When H2O adsorbate on the clean (111) surface of palladium (non-dissociative adsorption, θ = 0.95 nm⁻²) is calculated with rev-vdW-DF2, the shortest bond from adsorbate O to surface Pd is 2.36 Å.